{"compound": "PtAlCrO6", "space_group": "P42nm, no. 102", "method": "DFT (r2SCAN)", "average phonon frequency of the Pt atoms [1/cm]": 213, "average phonon frequency of the Al atoms [1/cm]": 391, "average phonon frequency of the Cr atoms [1/cm]": 320, "average phonon frequency of the O atoms [1/cm]": 509}
{"compound": "Pb6MoO6(BO3)2", "space_group": "Cmcm, no. 63", "method": "r2SCAN+rVV10", "average phonon frequency of the Pb atoms [1/cm]": 85, "average phonon frequency of the Mo atoms [1/cm]": 276, "average phonon frequency of the B atoms [1/cm]": 872, "average phonon frequency of the O atoms [1/cm]": 408}